First-principles data

crystal  space group  functional  result  measured
reedmergnerite (NaSi3BO8)  -  r²SCAN, of the electrons alone, at long wavelengths  Δn 0.014; refractive index 1.572  refractive index 1.554 (reedmergnerite, single crystal, at 589 nm, least principal value)
triclinic Li2WO4  P-1, no. 2  r2SCAN  density 5.86 g/cm³; cohesion energy 5.59 eV atom⁻¹  -